harmonic transition-state theory on rev-vdW-DF2 gives the reaction Al(CH3CH(CH2)CH3)2* + ZrBr4* → Al(CH3CH(CH2)CH3)2Br* + ZrBr3* on Al-terminated D023-ZrAl3(110) (remark: this method missed its lab check on barriers; further bonds break past the saddle) a base-10 logarithm of the per-site forward rate constant in s⁻¹ at 200 °C and unit coverages of 5.3, a base-10 logarithm of the per-site forward rate constant in s⁻¹ at 300 °C and unit coverages of 6.7, a base-10 logarithm of the per-site forward rate constant in s⁻¹ at 400 °C and unit coverages of 7.7 and a 300 °C reverse rate constant per site at unit coverages, log10(k/s⁻¹) of 10.7. harmonic transition-state theory on rev-vdW-DF2 predicts that Al(CH2CHCH2)(CH3)2(ads) → Al(CH3)2(ads) + CH2CHCH2(ads) on Ni2Al3(10-11) with Al termination (remark: this method missed its lab check on barriers) has a log10 of the forward rate coefficient in s⁻¹ at 200 °C of 12.2, a log10 of the forward rate coefficient in s⁻¹ at 300 °C of 12.4, a log10 of the forward rate coefficient in s⁻¹ at 400 °C of 12.6, a 300 °C reverse rate constant per site at unit coverages, log10(k/s⁻¹) of 9.4 and a log₁₀ of the surface reaction probability per collision from the gas phase at 300 °C of 0.0. harmonic transition-state theory on RPBE//rev-vdW-DF2 predicts that the reaction Al(C2H5)(hfac)* → Al(C2H5)* + hfac* on Al/Cu-terminated η2-CuAl(001) (axes b < c < a) (hfac: hexafluoroacetylacetonate) (remark: only an estimate, as no saddle converged; further bonds break past the saddle) has a log10 of the forward rate coefficient in s⁻¹ at 200 °C of -5.0, a log10 of the forward rate coefficient in s⁻¹ at 300 °C of -1.7, a log10 of the forward rate coefficient in s⁻¹ at 400 °C of 0.7 and a 300 °C reverse rate constant per site at unit coverages, log10(k/s⁻¹) of 4.5. harmonic transition-state theory on RPBE//rev-vdW-DF2 gives SiH3Cl* → SiH2Cl* + H*, Co/Si-terminated CoSi(100), 1.3 iPr-amd nm⁻² precoverage (1.56 nm² cell, iPr-amd: N,N'-diisopropylacetamidinate) (remark: it may split as it lands) a log10 of the forward rate coefficient in s⁻¹ at 200 °C of 10.2, a log10 of the forward rate coefficient in s⁻¹ at 300 °C of 10.8 and a log10 of the forward rate coefficient in s⁻¹ at 400 °C of 11.2. harmonic transition-state theory on rev-vdW-DF2 predicts that Ru(acac)3* ⟶ Ru(CH3C(O)CHC(CH2)O)(acac)2* + H* over Ru(10-15) at a precoverage of 4.1 CH3 nm⁻² (1.69 nm² cell, acac: acetylacetonate) (remark: this method missed its lab check on clean surfaces' barriers; may be too fast, as any rise to the separated fragments isn't counted) has a log10 of the forward rate coefficient in s⁻¹ at 200 °C of 4.8, a log10 of the forward rate coefficient in s⁻¹ at 300 °C of 6.1 and a log10 of the forward rate coefficient in s⁻¹ at 400 °C of 7.0. harmonic transition-state theory on rev-vdW-DF2 gives the reaction MoO2Br2* → MoO2Br* + Br* on Si-terminated Mo5Si3(110) (remark: this method missed its lab check on barriers; the barrier may be too low, as DFT didn't follow the whole path; it probably has a faster way to split) a log10 of the forward rate coefficient in s⁻¹ at 200 °C of 8.0, a log10 of the forward rate coefficient in s⁻¹ at 300 °C of 9.0, a log10 of the forward rate coefficient in s⁻¹ at 400 °C of 9.7, a 300 °C reverse rate constant per site at unit coverages, log10(k/s⁻¹) of 1.7 and a log₁₀ of the surface reaction probability per collision from the gas phase at 300 °C of 0.0. harmonic transition-state theory on r2SCAN+rVV10//rev-vdW-DF2 gives the decomposition of surface-bound Si2H6 to surface-bound SiH3SiH2 and H on Mo(321) with 6.3 coadsorbed I atoms per nm² (slab cell with a surface area of 1.11 nm²) (remark: the same calculation in rev-vdW-DF2 missed its lab check on clean surfaces' barriers; the layer rearranges into a higher form than its reference, and a lower one may exist; an adsorbate has partly split; an adsorbed state may be short-lived; it may split as it lands; the saddle is mainly another motion than the bond's breaking) a log10 of the forward rate coefficient in s⁻¹ at 200 °C of 11.9, a log10 of the forward rate coefficient in s⁻¹ at 300 °C of 12.1 and a log10 of the forward rate coefficient in s⁻¹ at 400 °C of 12.3. harmonic transition-state theory on RPBE//rev-vdW-DF2 predicts that the decomposition of SiCl4* to SiCl3* + Cl* over silicon-terminated Mo3Si(110) with preadsorbed oxygen (8.9 atoms/nm²) (slab cell with a surface area of 1.35 nm²) (remark: the layer has a lower arrangement that the search missed; the layer rearranges into a higher form than its reference, and a lower one may exist; the reactant is unbound in this method, so this means little) has a log10 of the forward rate coefficient in s⁻¹ at 200 °C of -5.5, a log10 of the forward rate coefficient in s⁻¹ at 300 °C of -2.4 and a log10 of the forward rate coefficient in s⁻¹ at 400 °C of -0.3. harmonic transition-state theory on optB88-vdW//rev-vdW-DF2 gives CH3CH* → CH2CH* + H* on Rh(100) (remark: the same calculation in rev-vdW-DF2 missed its lab check on barriers) a log10 of the forward rate coefficient in s⁻¹ at 200 °C of 8.0, a log10 of the forward rate coefficient in s⁻¹ at 300 °C of 8.8, a log10 of the forward rate coefficient in s⁻¹ at 400 °C of 9.4 and a 300 °C reverse rate constant per site at unit coverages, log10(k/s⁻¹) of 6.0. harmonic transition-state theory on RPBE//rev-vdW-DF2 predicts that the reaction Al(CH3CH(CH2)CH3)(acac)* → Al(CH3CH(CH2)CH3)* + acac* on Al/Cu-terminated θ-CuAl2(101) (acac: acetylacetonate) has a log10 of the forward rate coefficient in s⁻¹ at 200 °C of 3.9, a log10 of the forward rate coefficient in s⁻¹ at 300 °C of 5.8, a log10 of the forward rate coefficient in s⁻¹ at 400 °C of 7.1 and a 300 °C reverse rate constant per site at unit coverages, log10(k/s⁻¹) of 5.1. harmonic transition-state theory on optB88-vdW//rev-vdW-DF2 gives CH3C* dissociation into CH3* and C* on Ir(100) (remark: the same calculation in rev-vdW-DF2 missed its lab check on barriers) a log10 of the forward rate coefficient in s⁻¹ at 200 °C of -2.5, a log10 of the forward rate coefficient in s⁻¹ at 300 °C of 0.2, a log10 of the forward rate coefficient in s⁻¹ at 400 °C of 2.0 and a 300 °C reverse rate constant per site at unit coverages, log10(k/s⁻¹) of 3.9. harmonic transition-state theory on RPBE//rev-vdW-DF2 gives the reaction MoI4* → MoI3* + I* on Si-terminated tetragonal MoSi2(112) precovered with 8.1 Cl per nm² (1.24 nm² cell) (remark: the surface itself rearranges; it may split as it lands; the layer has a lower arrangement that the search missed; the layer rearranges into a higher form than its reference, and a lower one may exist; may include a further rebuilding of the surface; no saddle, and the path may rise further; may be too fast, as any rise to the separated fragments isn't counted; the reactant is unbound in this method, so this means little) a log10 of the forward rate coefficient in s⁻¹ at 200 °C of -21.1, a log10 of the forward rate coefficient in s⁻¹ at 300 °C of -15.4 and a log10 of the forward rate coefficient in s⁻¹ at 400 °C of -11.4. harmonic transition-state theory on RPBE//rev-vdW-DF2 gives cyclo[CH2CH2CH2CH2CH2]* → cyclo[CH2CH2CH2CH2CH]* + H* on Pt(111) (remark: the reactant is unbound in this method, so this means little) a log10 of the forward rate coefficient in s⁻¹ at 200 °C of 4.4, a log10 of the forward rate coefficient in s⁻¹ at 300 °C of 5.9 and a log10 of the forward rate coefficient in s⁻¹ at 400 °C of 7.0. harmonic transition-state theory on rev-vdW-DF2 predicts that the reaction Ni(CH2CHCH2)(Cp)* → Ni(CH2CHCH)(Cp)* + H* on Al/Ni-terminated NiAl(110) precovered with 22.4 Ni per nm² (0.94 nm² cell) (remark: this method missed its lab check on clean surfaces' barriers; the surface itself rearranges; the program warned about an electronic state; an adsorbate's ring lies on the surface, and has nearly left its metal; an adsorbed state may be short-lived; the layer rearranges into a higher form than its reference, and a lower one may exist; only an estimate, as no saddle converged; may be too fast, as any rise to the separated fragments isn't counted) has a log10 of the forward rate coefficient in s⁻¹ at 200 °C of 8.3, a log10 of the forward rate coefficient in s⁻¹ at 300 °C of 9.1 and a log10 of the forward rate coefficient in s⁻¹ at 400 °C of 9.6. harmonic transition-state theory on RPBE//rev-vdW-DF2 gives the reaction Al(C2H5)3* → Al(C2H5)2* + C2H5* on Al/Sc-terminated Al3Sc(111) precovered with 5.2 C2H5 per nm² (slab cell with a surface area of 1.16 nm²) (remark: the layer rearranges into a higher form than its reference, and a lower one may exist; may be too fast, as any rise to the separated fragments isn't counted; the reactant is unbound in this method, so this means little) a log10 of the forward rate coefficient in s⁻¹ at 200 °C of -28.6, a log10 of the forward rate coefficient in s⁻¹ at 300 °C of -21.9 and a log10 of the forward rate coefficient in s⁻¹ at 400 °C of -17.3. harmonic transition-state theory on optB88-vdW//rev-vdW-DF2 predicts that the reaction Hf(CH3)2Cp2* → Hf(CH2)(CH3)Cp2* + H* on Si-terminated HfSi(210) (axes b < c < a) (remark: the same calculation in rev-vdW-DF2 missed its lab check on barriers) has a log10 of the forward rate coefficient in s⁻¹ at 200 °C of 3.6, a log10 of the forward rate coefficient in s⁻¹ at 300 °C of 5.2, a log10 of the forward rate coefficient in s⁻¹ at 400 °C of 6.3, a 300 °C reverse rate constant per site at unit coverages, log10(k/s⁻¹) of 3.5 and a log₁₀ of the surface reaction probability per collision from the gas phase at 300 °C of -1.4.